Computed values

compound & symmetry & functional & remark & formation energy per atom [eV/atom] \\
\hline
monoclinic La4PAsBiSb & No. 10 & MACE-MPA-0 (machine-learned potential) & - & -1.36 \\
Zr2AuZn & P4/mmm & vdW-DF3-opt2 & doubtful: it includes the strain energy of another functional's geometry & -0.40 \\
tetragonal intermetallic SrMgAu5 & No. 119 & hybrid DFT (HSE06) & doubtful: it includes the strain energy of another functional's geometry & -0.52 \\
tetragonal TlKH2Br4 & No. 97 & DFT-PBEsol & - & -0.91 \\